DFT results

Within PET-MAD-S 1.6 (machine-learned potential), AsPRh$_{3}$ (space group No. 24) (remark: doubtful: the cell and its end members may not have kept one structure) is found to have a mixing energy relative to Rh$_{3}$P$_{2}$ and Rh$_{3}$As$_{2}$ in the P-4m2 structure of 7.265 meV/atom.